DFT results

Within r2SCAN+rVV10, In-substituted AlN in the zinc blende structure, with an In cation site fraction of 33.3% (0 GPa, Al32In16N48 quasirandom supercell, single configuration) is found to have an effective CN of Al of 4.0, a mean bond length around Al of 1.906 angstrom, an effective CN of In of 4.0, a mean bond length around In of 2.132 angstrom, an effective CN of N of 3.7 and a mean bond length around N of 1.950 angstrom.

The reaction O-H* + MoCl5 → O-MoCl4* + HCl at a full inhibitor layer of butylsilane (bound by SiH3(nBu) + H* → SiC4H11* + H2; 2.7 per nm²) on amorphous Al2O3 with 7.2 OH per nm² (1.11 nm² cell) was studied in r2SCAN+rVV10 (remark: not checked against measurements; one patch of a glass that a learned potential made; the separated products may be too high; the slab has a lower form), where its reaction energy from the separated reactants to the separated products equals -0.28 eV.

Within DD-PBE0 on HSE06 geometries, a vacant O site paired with N at the O position in monoclinic ZrO2 (No. 14) (charge 0, spin 1/2, on the O site with 4 Zr at a mean 2.21 Å and the O site with 3 Zr at a mean 2.09 Å, about C1 symmetry, nucleus: Zr with 7 O at 2.06 to 2.28 Å, 3.39 Å from the atom with the most spin) (remark: not checked against measurements) is found to have a quadrupolar coupling constant of ⁹¹Zr of -26.4 MHz.

gaseous SbHMe (name: hydrido(methyl)antimony) was studied in CCSD(T)//ωB97X-D3(BJ) (remark: not checked against measurements), where its ionisation energy (vertical) equals 8.01 eV, its adiabatic ionization potential equals 7.99 eV, its vertical EA equals 1.02 eV, its AEA equals 1.10 eV and its anion vertical electron detachment energy (VEDE) equals 1.08 eV.

Within optB88-vdW//rev-vdW-DF2, the elementary step SiHF2* + * → SiHF* + F* on Mo(321) (remark: the same calculation in rev-vdW-DF2 missed its lab check) is found to have an activation energy from the adsorbed reactant of 0.35 eV.

H2O/Ru(10-11) was studied in rev-vdW-DF2 (remark: this method missed its lab check on binding energies), where its adsorption free energy in the harmonic approximation at 200 °C and 10 Pa equals 0.41 eV, its adsorption free energy in the harmonic approximation at 300 °C and 10 Pa equals 0.61 eV and its adsorption free energy in the harmonic approximation at 400 °C and 10 Pa equals 0.82 eV.

Within DD-r2SCAN, an interstitial Cu atom in diamond cubic Si (net spin moment: 0 μB for charge +1, 1 μB for charge 0) is found to have a ΔQ (+1/0) of 0.24 amu^½ Å and a maximum atomic displacement between charge states +1 and 0 of 0.01 angstrom.

the reaction CCHCHCHC* → CHCHCHC* + C* on Rh(111) precovered with 6.0 O per nm² (1.01 nm² cell) was studied in RPBE//rev-vdW-DF2, where its activation energy from the adsorbed reactant equals 2.16 eV, its reverse barrier height, E_b,rev, from products at infinite separation on the surface equals 0.87 eV and its ΔΔE_TS (covered − clean, each vs. gas phase) equals 1.18 eV.

Within r2SCAN with HSE06 band edges + a hydrogenic model with r2SCAN's band mass, interstitial Al in zinc-blende ZnSe (F-43m) (in the growth that favours it most, with chemical potentials relative to the elements of -0.07 eV for Al) (remark: a lower state may be missing; not checked against measurements) is found to have a formation energy E_f of the defect with charge 0 for a Fermi level at the top of the valence band of 3.58 eV.

Acetylacetone (enol) adsorbed on OH-terminated amorphous HfO2 (6.7 OH nm⁻²) (1.19 nm² slab cell, gas phase at 10 Pa) was studied in transition-state theory on ωB97M-V//r2SCAN+rVV10 (remark: not checked against measurements; one patch of a glass that a learned potential made), where its lg θ_eq for molecular adsorption at 250 °C, with no reactions considered equals -0.4.

Within HISS, a vacant N site in wurtzite AlN (net spin moment: 0 μB for charge -1, 1 μB for charge -2) (remark: the spin is unsure; a lower electronic state was found; such values missed their lab check) is found to have an emission bandwidth at 0 K for hole capture by a center of charge -2 of 0.48 eV.

Hf2S (P63/mmc) (r2SCAN structure) was studied in HSE06 + Boltzmann transport with a constant relaxation time (remark: the same calculation in r2SCAN missed its lab check on Hall coefficients for a constant mean free path), where its low-field ordinary Hall constant at 295 K for a field applied along the a direction (positive if hole-like) equals -14.9 ×10⁻¹⁰ m³/C, its low-field ordinary Hall coefficient R_H at 295 K for B ∥ c equals 2.53 ×10⁻¹⁰ m³/C and its 295 K ordinary Hall coeff. (low field, avg. over directions, − for electrons, + for holes) equals -9.07 ×10⁻¹⁰ m³/C.

near-interfacial V_O in an amorphous Al2O3/InGa3Zn2O8 bilayer, both layers amorphous (d = 3.9 Å from interface 2 into a-InGa3Zn2O8, first shell 2 Ga / 1 Zn, E_F = E_V (a-InGa3Zn2O8), μ ref. O2 molecule) was studied in HISS (remark: one site in one model; a lower structure may be missing; not checked against measurements), where its defect formation energy in charge state +2 equals -2.53 eV.

the (-5 9 -4)/(-18 7 11) asymmetric tilt boundary of fcc iridium with a 56.4° rotation around the common [111] axis was studied in PBEsol + Landauer transport (remark: the same calculation in r2SCAN missed its lab check; may depend on the cell's size; may not be converged), where its resistance-area product equals 0.606 fΩ m², its average probability that an electron coming from the (-5 9 -4) grain is reflected equals 54.8 %, its average probability that an electron coming from the (-18 7 11) grain is reflected equals 55.0 % and its Landauer conductance per unit cross-sectional area equals 0.9069 ×10¹⁵ S/m².

Within HSE06 on r2SCAN geometries, an In atom (neighbours O at 2.06, 2.10, 2.15, 2.18 and 2.21 Å; nearest metal Zn at 3.07 Å; 4.63 Å from the defect) at an O vacancy holding one H (charge 0; as H on metal; the missing O was bonded to 2 In and 2 Zn; nearest metals Zn at 1.9 Å, In at 2.0 Å, Zn at 2.0 Å, In at 2.5 Å and In at 3.5 Å) in amorphous In-Ga-Zn oxide (In:Ga:Zn = 2:1:3) (remark: not checked against measurements; a learned potential made the glass; it may ionize in a larger cell; this method's Ga and In couplings were 30 to 70% too small in two measured radicals; the isotropic part lacks core polarization; this form is never the stable one in HSE06) is found to have an isotropic hyperfine constant A_iso of ¹¹⁵In of 90.0 MHz, a ¹¹⁵In hyperfine coupling tensor principal component (smallest in magnitude) of 89.0 MHz, an intermediate-magnitude principal value of the ¹¹⁵In hyperfine tensor of 89.0 MHz and a ¹¹⁵In HFCC (largest-magnitude principal component) of 92.0 MHz.

Within LAK ΔSCF on r2SCAN geometries, a Ga atom (with a share of the trapped electrons; neighbours O at 1.83, 1.90 and 1.91 Å; nearest metal In at 2.64 Å; 2.0 Å from the defect) at an O vacancy (charge 0; the missing O was bonded to 3 In and 1 Ga; nearest metals In at 1.3 Å, Ga at 2.0 Å, In at 2.4 Å, In at 2.5 Å and Zn at 3.1 Å) in amorphous In-Ga-Zn oxide (In:Ga:Zn = 1:2:1) (remark: not checked against measurements; a learned potential made the glass) is found to have a Ga 2p XPS binding energy shift vs. the mean over Ga atoms in the defect-free film of -0.15 eV.